DFT results

| compound | system | functional | remark | work function of the uncoated surface [eV] |
|---|---|---|---|---|
| bare Al(111) surface | ordered monolayer of the alkyne C8H6 (R-C≡CH → RCC* + ½ H2, R = phenyl), coverage 4.15 molecules nm⁻², 2 per surface cell | rev-vdW-DF2 | not checked against measurements | 4.23 |